DFT results

Compound, Space group, Case, Theory, Remark, Result
"2D SnS (monolayer, SnS prototype)", -, "subjected to -1% biaxial strain, after structural optimization of a polar input geometry", r²SCAN+rVV10, not checked against measurements, armchair lattice constant 4.293 angstrom; lattice constant along the zigzag direction 3.925 angstrom; thickness measured from the bottom atomic plane to the top atomic plane 3.01 angstrom; cation off-centering along the armchair direction 0.398 angstrom; 2D polarisation P_∥ parallel to the layer 334 pC/m; effective charge per metal atom averaged over the polar displacement 4.4 e
gas-phase reaction SiI3N(C(CH3)(NCH3))(CH3) → SiI2N(C(CH3)(NCH3))(CH3) + I, -, -, rev-vdW-DF2//PBE0-D3(BJ), -, reaction enthalpy at 298 K 251.3 kJ mol⁻¹
bare TiN(100), -, "Si atom (bonded to 2 N and 2 C) of intact adsorbed SiMe2(NMe2)2, coverage 0.86 per nm²", r²SCAN ΔSCF on r²SCAN+rVV10 geometries, not checked against measurements, "initial-state part of the Si 2p3/2 shift (relative to Si bonded to 2 N and 2 C in gaseous SiMe2(NMe2)2, after adding the adsorbate-free surface's work function) 1.62 eV"
low-density a-InGaZnO4 (ρ = 5.53 g/cm³), -, "Ga atom (bonded to 5 O; 3.84 Å from the defect) at interstitial H (charge -1; as a hydroxyl; nearest metals Zn at 2.4 Å, Zn at 2.4 Å, Ga at 2.5 Å, In at 2.9 Å and Ga at 2.9 Å)", LAK on r²SCAN geometries, "such values missed their lab check; a learned potential made the glass; metals trap two of the electrons, and in HSE06 such forms are almost never as stable as charge +1; includes a lasting rearrangement of the glass", ⁷¹Ga quadrupolar coupling constant C_Q 12.8 MHz
single H adatom on bare rutile TiO2(110), -, -, rev-vdW-DF2, not checked against measurements; depends on the slab's thickness, atomic adsorption energy with respect to the isolated atom (negative means binding) -2.761 eV
LaRh3Si2, P6/mmm, after r2SCAN structural relaxation, r²SCAN + SOC + Boltzmann transport with a constant mean free path, not checked against measurements, "orbital magnetoresistance with the field perpendicular to the current (three-axis average, field × mean free path = 100 T nm) 1.3 %; orbital magnetoresistance with the field perpendicular to the current (three-axis average, field × mean free path = 1000 T nm) 26 %; three-axis-averaged longitudinal orbital magnetoresistance at Bλ = 100 T·nm 0.60 %; three-axis-averaged longitudinal orbital magnetoresistance at Bλ = 1000 T·nm 12 %"
aluminum nitride (AlN), -, aluminum-site iridium (Ir_{Al}), r²SCAN with HSE06 band edges, "spin-orbit coupling matters here, and is left out; less sure for a partly filled d or f shell; a charge may not be stable; an unsure finite-size correction; the host's gap may be too narrow", trap level E_t − E_v (3−/4−) 5.55 eV; trap depth E_c − E_t (3−/4−) 0.04 eV
"otherwise clean Si(001)-2×1, strained by +1.5% in its plane", -, "reaction BH2* → BH* + H* (decomposition of an adsorbed fragment; the group's H moves to a surface Si atom that is three or more bonds from its site, and its B atom bonds to a surface Si atom that is two bonds from its site) at the two atoms of one dimer (Si-BH2 and Si-H), 2.44 nm² cell", r²SCAN+rVV10, not checked against measurements; a bare dimer is flat rather than buckled in some state; on this stretched face a flat dimer may be lower; the surface rearranged as it relaxed, "best-site reaction energy to the product, among the sites sampled -0.85 eV"